First-principles data

When a fluorine–silicon defect pair (F_O–Si_Hf) in HfO2 (space group Pca2_1) (charge 0, spin 1/2, on the O site with 3 Hf at a mean 2.10 Å, about C1 symmetry, nucleus: O with 3 Hf at 2.09 to 2.16 Å, 2.51 Å from the atom with the most spin) is calculated with HSE06 (remark: this charge is never the stable one; the electron may be partly the host's own), the principal ¹⁷O hyperfine value (smallest in size) is -30.9 MHz, the principal ¹⁷O hyperfine value (middle in size) is -31.0 MHz, the principal ¹⁷O hyperfine value (largest in size) is -46.2 MHz and the core-polarization part of the isotropic ¹⁷O hyperfine coupling is 3.40 MHz.
When Ca on Al's site in alpha-Al2O3 (space group R-3c) (charge +2, spin 3/2, about C3 symmetry, nucleus: O with 4 Al at 1.88 to 2.13 Å and 1 O at 2.14 Å, with the most spin, mean of 3 alike) is calculated with HSE06 (remark: the ground state is unsure), the principal ¹⁷O hyperfine value (smallest in size) is 6.69 MHz, the principal ¹⁷O hyperfine value (middle in size) is 6.75 MHz, the principal ¹⁷O hyperfine value (largest in size) is -70.7 MHz and the core-polarization part of the isotropic ¹⁷O hyperfine coupling is 21.7 MHz.
When N on O's site next to Sc on Zr's site in monoclinic ZrO2 (space group P21/c) (charge +1, spin 1/2, on the O site with 3 Zr at a mean 2.09 Å, about C1 symmetry, nucleus: O with 1 N at 1.38 Å, 1 Sc at 2.27 Å and 2 Zr at 2.28 Å, 1.38 Å from the atom with the most spin) is calculated with HSE06, the principal ¹⁷O hyperfine value (smallest in size) is 8.04 MHz, the principal ¹⁷O hyperfine value (middle in size) is 11.6 MHz, the principal ¹⁷O hyperfine value (largest in size) is -55.9 MHz and the core-polarization part of the isotropic ¹⁷O hyperfine coupling is 16.1 MHz.